{"compound": "ZrSiO4", "space_group": "I41/amd", "system": "Al on Si's site next to a vacancy of O, charge +2, spin 1/2, about C1 symmetry, nucleus: Si with 4 O at 1.61 to 1.68 Å, 3.31 Å from the atom with the most spin", "method": "PBEsol on HSE06 geometries", "net spin on the atom (in its Voronoi cell) [electrons]": 0.000}
{"compound": "wet-etch step in which H3PO4 in water breaks the Si-O bond of the SiO2 cluster model SiF3-OSiH3", "system": "2 additional explicit water molecules, 1 M etchant, associative mechanism", "method": "ωB97M-V/SMD//B3LYP-D4", "remark": "this method missed its lab check; in ωB97M-V/SMD it lies below a neighboring minimum, so is no barrier from that side", "Gibbs energy of the first transition state relative to the separated reactants (Si-O forms, 25 °C) [kJ/mol]": 22.6, "Gibbs energy of the third transition state relative to the separated reactants (H transfer, 25 °C) [kJ/mol]": 19.5}
{"compound": "Ge(100) slab with I surface coverage of 1.6 atoms per square nanometre, built from the bare p(2×2) surface with buckled dimers", "system": "reaction HI(g) → I(surface) + 1/2 H2(g), cell area 1.28 nm²", "method": "rev-vdW-DF2//r2SCAN+rVV10", "remark": "r2SCAN+rVV10 missed its lab check on metals", "mean reaction energy (from zero up to this coverage) [eV]": -1.47}
{"compound": "magnesium oxide", "space_group": "No. 225", "system": "carbon substituting for magnesium, relaxed off-site C configuration, +2 charge state", "method": "r2SCAN + T-matrix", "remark": "not checked against measurements; the defect's scattering is probably a little low; a charged defect's resonance can depend on the cell's size", "lowest resonant phonon-scattering frequency (sharp or broad, from the scattering phase shifts) [THz]": 5.8}
{"compound": "TaAs", "space_group": "I41md", "system": "free-standing 1.62 nm diameter [110] nanowire, 58 atoms per repeat, as Ta29As29", "method": "DFT (r2SCAN)", "remark": "not checked against measurements; partly reconstructed from the ideal cut; a lower structure may have been missed", "excess energy over the bulk crystal (0 K) [eV/atom]": 0.424, "excess energy per nominal surface area (0 K) [J/m²]": 1.59}
{"compound": "ordered In0.125Al0.875N", "space_group": "No. 8", "system": "vanadium substituting for indium, ordered alloy", "method": "DD-RSH-CAM", "remark": "this method missed its lab check on levels", "emission width at 300 K (electron capture at charge +1) [eV]": 0.71}
{"compound": "cubic Y2O3", "space_group": "Ia-3", "system": "N on O's site next to N on O's site, charge +2, spin 1, about C2 symmetry, nucleus: Y with 5 O at 2.17 to 2.28 Å and 1 N at 2.56 Å, 2.56 Å from the atom with the most spin, mean of 4 alike", "method": "PBEsol on HSE06 geometries", "remark": "the isotropic part lacks core polarization", "isotropic ⁸⁹Y hyperfine coupling a [MHz]": -10.3, "axial ⁸⁹Y hyperfine coupling b (A∥ = a + 2b) [MHz]": -1.38}
{"compound": "reaction Al(acac)Cl2* → Al(acac)Cl* + Cl* on Al-terminated NiAl(100)", "system": "acac: acetylacetonate", "method": "harmonic transition-state theory on RPBE//rev-vdW-DF2", "log10 of the backward rate constant in s⁻¹ (300 °C, per site at unit coverages)": 9.8, "log10 of the reaction probability per collision from the gas (300 °C)": 0.0}
{"compound": "Cu2O(111) (clean surface)", "system": "C atom (in C2H6Ga; bonded to 3 H and Ga; one of 2 alike) of reacted GaMe3 (split into C2H6Ga (on O) and CH3O (with O from the slab, with no bond to the surface)), surface coverage 0.81 nm⁻²", "method": "r2SCAN+rVV10", "remark": "another termination may be more stable; the surface is metastable, as it has a lower form; includes a rearrangement of the slab; other products may be lower", "bond length C-H [Å]": 1.09, "bond length C-Ga [Å]": 1.96, "height above the adsorbate-free surface's top heavy atom [Å]": 2.4}
{"compound": "Si(100)-(2×1) with 0.5 ML NH2 and 0.5 ML H (one of each on every dimer, NH2 all on one side of the row)", "system": "band of the Si-N stretch of NH2 bonded to Si (4 modes per cell), simulation cell of 1.2 nm²", "method": "r2SCAN+rVV10", "remark": "not checked against measurements", "infrared intensity (per cell, field normal to the surface) [km/mol]": 46}
{"compound": "Ni3Sn4", "space_group": "C2/m", "system": "(010) top surface, current along [001], single crystal with fully diffuse surfaces", "method": "r2SCAN + a Boltzmann size-effect model", "remark": "not checked against measurements; its bulk resistivity comes from a calculation that missed its lab check", "thin-film resistivity at 295 K (5 nm thick) [μΩ cm]": 24.4, "thin-film resistivity at 295 K (10 nm thick) [μΩ cm]": 19.9, "thin-film resistivity at 295 K (20 nm thick) [μΩ cm]": 17.2}
{"compound": "reaction Ru(Me-amd)2(CO)2* → Ru(Me-amd)(CO)2* + Me-amd* on Ru(0001) precovered with 10.1 H per nm²", "system": "1.59 nm² cell, Me-amd: N,N'-dimethylacetamidinate", "method": "RPBE//rev-vdW-DF2", "remark": "the search may have missed a lower arrangement of the layer", "energy of the transition state relative to the gas-phase reactant [eV]": 0.58}
{"compound": "bare (10-10)-oriented GaN surface", "system": "ordered monolayer of the carboxylic acid C5H10O2 (R-COOH → RCOO* + H*, R = butyl, H* on a surface anion), packing density 4.06 molecules/nm², 2 per supercell", "method": "rev-vdW-DF2", "number of gauche bonds in the tails [per cell]": 0, "mean number of bonds to the surface [per molecule]": 1.5, "mean bond length from the molecule's O to the surface's Ga [Å]": 1.96}
{"compound": "low-density a-InGaZnO4 model with ρ = 4.75 g·cm⁻³", "system": "O atom (bonded to 1 In and 2 Ga; 3.70 Å from the defect) at an O vacancy (charge +2; the missing O was bonded to 2 In and 1 Ga; nearest metals Ga at 2.1 Å, In at 2.3 Å, In at 3.2 Å, In at 3.2 Å and Zn at 4.0 Å)", "method": "HSE06 on r2SCAN geometries", "remark": "such values missed their lab check; a learned potential made the glass; includes a lasting rearrangement of the glass", "quadrupole coupling C_Q of ¹⁷O [MHz]": 3.22}
{"compound": "ferroelectric o-phase (Pca21) ZrO2 (001) layer between two grounded N-terminated MoN (0001) contacts", "system": "single-domain film of 8 cation layers, sharp interfaces, MoN (NiAs structure) strained to the film lattice, P relative to cubic fluorite", "method": "RPBE on r2SCAN+rVV10 geometries", "remark": "not checked against measurements; the electrode is strained by up to 7.6%; an electrode reconstructed", "out-of-plane electric field in the film (negative if it opposes the polarization) [MV/cm]": 9.5}
{"compound": "F-43m GaP host with cadmium incorporated at 1.56% of the gallium lattice positions (3.9×10²⁰ cm⁻³)", "system": "neutral dopants in a periodic supercell, undoped r2SCAN lattice parameters, without SOC", "method": "DFT (r2SCAN)", "remark": "the same calculation in HSE06 missed its lab check", "theoretical change in the band gap (undoped host with as many holes in jellium) [eV]": 0.012, "optical effective mass (undoped host with as many holes in jellium) [m_e]": 0.441, "unscreened plasma energy (undoped host with as many holes in jellium) [eV]": 1.10}
{"compound": "hydroxylated α-cristobalite SiO2(101) (single silanols, 4.9 OH/nm²)", "system": "band of the symmetric Hf-N stretch of N bonded to two C and Hf (mixed with the rock of CH3 bonded to N; symmetric N-C stretch of CH3 bonded to N; one mode per cell) at the reacting site after the step Mg-O-H* + Hf(NMe2)4 → Mg-O-Hf(NMe2)3* + HNMe2 (earlier: MgCp2 binds at O-H and loses Cp as CpH, then H2O replaces the grafted group's Cp with OH, releasing CpH), simulation cell of 1.6 nm²", "method": "DFT-PBEsol", "remark": "not checked against measurements; the product may have lower forms; rough, from few k-points", "infrared intensity (per cell, summed over both in-plane directions) [km/mol]": 6.6}
{"compound": "oxygen vacancy with 2 incorporated hydrogen atoms near the interface of amorphous HfO2 on amorphous SiO2", "system": "0.8 Å into the a-SiO2 from interface 1", "method": "HISS", "remark": "one site in one model; the passivant doesn't stay bonded at the defect; an unsure charge correction; the same calculation in HSE06 missed its lab check", "transition level above valence band of amorphous HfO2 (+4/+2) [eV]": 2.37}
{"compound": "fluorinated rutile SnO2(110), with 9.3 F per nm²", "system": "reaction Sn(SCH3)2* + 2 F* → Sn vacancy + SnF2(SCH3)2(g) at a top Sn atom (originally bonded to 5 O and 1 F), 1.29 nm² cell", "method": "HSE06-D3(BJ)//r2SCAN+rVV10", "remark": "not checked against measurements; a state may be metastable; sensitive to the slab's thickness", "desorption energy of the etch product [eV]": 3.44}
{"compound": "beta-Si3N4 (0001) (clean surface)", "system": "C atom (in C12H9Co2O6; bonded to C and 2 Co, and to Si of the surface) of reacted dicobalt hexacarbonyl tert-butylacetylene (split into C12H9Co2O6 (on N and Si) and H (on N)), surface coverage 0.67 nm⁻²", "method": "HSE06 ΔSCF on r2SCAN+rVV10 geometries", "remark": "its lab check passed, but had no case like this; the surface is metastable, as it has a lower form; other products may be lower", "core-level C 1s binding energy (from the vacuum level of the adsorbate-free surface, calibrated to one measured line) [eV]": 288.85}
{"compound": "diffusion of the interstitial H along the coincidence interface of Si-terminated NiSi2(111) with Ti-terminated TiN(111)", "system": "7:12 lattice match, 10.9° rotation, strains of -2.8% and -2.8% in TiN", "method": "RPBE", "remark": "the same calculation in r2SCAN missed its lab check; an idealized interface", "segregation energy from the same defect in bulk NiSi2 (negative if bound) [eV]": -1.82}
{"compound": "clean rutile TiO2(110)", "system": "Si atom (in C3H9Si; bonded to 3 C, and to O of the surface) of reacted SiMe3Cl (split into C3H9Si (on O) and Cl (on Ti)), surface coverage 0.87 nm⁻²", "method": "HSE06 ΔSCF on r2SCAN+rVV10 geometries", "remark": "its lab check passed, but had no case like this; other products may be lower", "core-level Si 2p3/2 binding energy (from the vacuum level of the adsorbate-free surface, calibrated to one measured line) [eV]": 106.17}
{"compound": "gas-phase oxidative addition Ir(EtCp)(CO) + H2O → IrH(EtCp)(OH)(CO)", "method": "transition-state theory with Eckart tunneling on PW6B95-D3(BJ)//ωB97X-D3(BJ)", "remark": "the same calculation in ωB97M-V missed its lab check on rates; needs a change of spin, so may be far slower; another path, which needs no crossing of spins, may set the rate; overstated, as the saddle lies below the reactants; may be far slower at low pressure; strong spin-orbit coupling is left out", "log10 of the rate constant in cm³ molecule⁻¹ s⁻¹ (100 °C, singlet path, high-pressure limit)": -11.4, "log10 of the rate constant in cm³ molecule⁻¹ s⁻¹ (200 °C, singlet path, high-pressure limit)": -12.0, "log10 of the rate constant in cm³ molecule⁻¹ s⁻¹ (300 °C, singlet path, high-pressure limit)": -12.4, "log10 of the rate constant in cm³ molecule⁻¹ s⁻¹ (400 °C, singlet path, high-pressure limit)": -12.7}
{"compound": "amorphous gallium-zinc oxide (5:1 Ga:Zn)", "system": "Ga atom (bonded to 4 O; 2.14 Å from the defect) at an O vacancy with one H 2.1 Å away (charge -1; as H on metal; the missing O was bonded to 3 Ga; the metals nearest to the vacant site are Ga at 1.5 Å, Ga at 1.6 Å, Ga at 2.1 Å, Ga at 3.2 Å and Zn at 3.3 Å)", "method": "LAK on r2SCAN geometries", "remark": "such values missed their lab check; a learned potential made the glass; metals trap two of the electrons", "quadrupole coupling C_Q of ⁷¹Ga [MHz]": 27.8}